First-principles data

tetragonal W-Fe-Ni compound WFe2Ni (space group P4/mmm, #123), aluminum on the iron site (AlFe), 1-in-16 replacement / r2SCAN+rVV10 (remark: doubtful: it includes the strain energy of another functional's geometry) / substitution energy E_sub: 0.0 eV